Simulation summary

crystal, system, method, remark, ¹⁷O quadrupole coupling constant (C_Q) [MHz]
amorphous Ga2O3, "O atom (bonded to 3 Ga at 1.84 to 1.94 Å), defect-free, quenched sample 8", r²SCAN with semicore states, such values missed their lab check; a learned potential made the glass, 6.28